| formula | symmetry | case | theory | r_min(Ag–N), charge state q = -1 [Å] | Ag dopant offset from the lattice site at q = -1 [Å] | r_min(Ag–N), charge state q = -2 [Å] | Ag dopant offset from the lattice site at q = -2 [Å] |
|---|---|---|---|---|---|---|---|
| YAl₃N₄ | Cm, no. 8 | Ag_Al, ordered compound, not a random alloy, Wyckoff site 2a, 4 × N at d_avg = 1.96 Å | hybrid DFT (HSE06) | 2.22 | 0.07 | 2.27 | 0.14 |